orthorhombic HfIrPtAu (Pmmm) / r²SCAN / D(E) averaged from about 0.2 eV below to about 0.2 eV above E<sub>F</sub>: 0.108 states/eV per atom
cubic Ta<sub>3</sub>Ru (Fm-3m), constrained to the Ta<sub>3</sub>Nb lattice / rev-vdW-DF2 / D(E) averaged from about 0.2 eV below to about 0.2 eV above E<sub>F</sub>: 0.709 states/eV per atom / mean magnitude of the group velocity on the Fermi surface: 4.542 10⁵ m/s
FePb2 (P42/mnm) / r²SCAN (remark: not the ground state) / D(E) averaged from about 0.2 eV below to about 0.2 eV above E<sub>F</sub>: 0.506 states/eV per atom / spin polarisation of the electronic states near the Fermi level: -14.98 % / largest single-site spin moment (m<sub>max</sub>): 2.861 μ_B
orthorhombic Ta<sub>2</sub>MoB<sub>4</sub> (Immm) / HISS / D(E) averaged from about 0.2 eV below to about 0.2 eV above E<sub>F</sub>: 0.264 states/eV per atom
PtSnS2Te2 (P3m1) / HSE06+D3(BJ) / D(E) averaged from about 0.2 eV below to about 0.2 eV above E<sub>F</sub>: 0.191 states/eV per atom
tetragonal Nb<sub>2</sub>MoPd (P4/mmm) / HISS / D(E) averaged from about 0.2 eV below to about 0.2 eV above E<sub>F</sub>: 0.678 states/eV per atom / mean magnitude of the group velocity on the Fermi surface: 4.954 10⁵ m/s / arithmetic mean of the Voigt and Reuss shear moduli: 63.37 GPa / VRH-averaged elastic modulus E: 173.4 GPa / second-order elastic constant C<sub>11</sub>: 351.3 GPa / second-order elastic constant C<sub>12</sub>: 176.3 GPa
tetragonal CaPdAlSi<sub>2</sub> (I-4m2) / PBEsol / D(E) averaged from about 0.2 eV below to about 0.2 eV above E<sub>F</sub>: 0.218 states/eV per atom / arithmetic mean of the Voigt and Reuss shear moduli: 55.99 GPa / VRH-averaged elastic modulus E: 142.1 GPa / second-order elastic constant C<sub>11</sub>: 165.8 GPa / second-order elastic constant C<sub>12</sub>: 51.45 GPa / second-order elastic constant C<sub>13</sub>: 71.23 GPa
tetragonal BaLaHf<sub>2</sub>O<sub>5</sub> (P4/mmm) / vdW-DF2 / D(E) averaged from about 0.2 eV below to about 0.2 eV above E<sub>F</sub>: 0.190 states/eV per atom